Zr substituting for Ti (Zr_Ti) in NiAs-type TiS (1 out of 18) was studied in DFT-LDA, where its density of states N(E) averaged over approximately E_F ± 0.4 eV equals 0.643 states/eV per atom.
A neutral Si vacancy (site 1 of 2) in SrSi2 (space group R-3m) (24-atom cell) was studied in rev-vdW-DF2, where its density of states N(E) averaged over approximately E_F ± 0.4 eV equals 0.257 states/eV per atom.
Within r2SCAN+SOC, neutral Ge on the Ir site (Ge_Ir) in SrMgIrGe2 (space group I-4m2) (simulation box of 25 atoms) is found to have a density of states N(E) averaged over approximately E_F ± 0.4 eV of 0.411 states/eV per atom.
Within GGA-PBEsol, a neutral Rb vacancy in Rb2TcCl6 (space group Fm-3m) (36-atom cell) is found to have a density of states N(E) averaged over approximately E_F ± 0.4 eV of 0.850 states/eV per atom.